| compound | system | functional | remark | result |
|---|---|---|---|---|
| amorphous Al<sub>2</sub>O<sub>3</sub> film surface with an areal OH density of 7.2/nm² | inhibitor layer of tris(dimethylamino)(methyl)silane (bound by SiMe(NMe2)3 + H* → SiC5H15N2* + C2H7N), 1.11 nm² surface unit cell, packing density 0.9 molecules/nm² | r²SCAN+rVV10 | one patch of a glass that a learned potential made; the slab has a lower form | fraction of the surface covered by the molecules' van der Waals spheres 0.39; diameter of the widest opening 6.6 Å; mean height of the molecules' top atoms above the surface 4.6 Å |
| amorphous Si3N4 with 4.3 NH2 and 4.3 NH per nm² | reaction [C5H7O2]* + Ru(cymene)(chd) → [C5H7O2]Ru(cymene)* + chd (Ru(cymene)(chd) = (1,3-cyclohexadiene)(p-cymene)ruthenium) at a full inhibitor layer of acetylacetone (enol) (bound by Hacac + NH2* → C5H7O2* + NH3; 3.4 per nm²), 1.16 nm² cell | HSE06-D3(BJ)//r²SCAN+rVV10 | not checked against measurements; its edge-sharing tetrahedra may be unusually reactive; one patch of a glass that a learned potential made; the slab has a lower form | reaction energy (from the separated reactants to the separated products) 2.42 eV |